Crystal, Case, Functional, Remark, Result
polar orthorhombic (Pca21) HfO2 with Gd on 6.25% of the cation sites and compensating vacancies on 1.56% of the O sites, "clamped to the polar phase's (111) plane at 0% biaxial strain, in its own lowest orientation, one quasi-random Hf30Gd2O63 cell", HSE06 on r²SCAN+rVV10 geometries, not checked against measurements, energy relative to the polar Pca21 film 0.0 meV per formula unit
α-cristobalite SiO2(101) surface with 4.9 single silanol groups per nm², "band of the rock of CH3 bonded to Si (mixed with the antisymmetric Si-C stretch of CH3 bonded to Si; the 3rd highest in wavenumber of 3 such; one mode per cell) at the reacting site after the step O-H* + SiMe3(OMe) → O-SiMe2(OMe)* + CH4, cell covering 1.6 square nanometres", PBEsol, "such values missed their lab check in r2SCAN+rVV10; the product may have lower forms; less sure, as it couples to atoms that were held", harmonic wavenumber 666 cm-1
amorphous Ta60Ti15N25, "melt-quenched, atoms at rest", r²SCAN + Kubo-Greenwood on PBEsol geometries, this method missed its lab check on glasses; a learned potential made the glass, residual resistivity 197 μΩ cm
"hydroxylated wurtzite ZnO(0001), with 5.6 bridging OH per nm²", "intact adsorbed Mo(CO)6, coverage 0.92 per nm²", r²SCAN on r²SCAN+rVV10 geometries, the slab has an unscreened polarization field; a bond of the surface opens, shift of the vacuum level by the adsorbate (relative to the adsorbate-free surface) 2.22 eV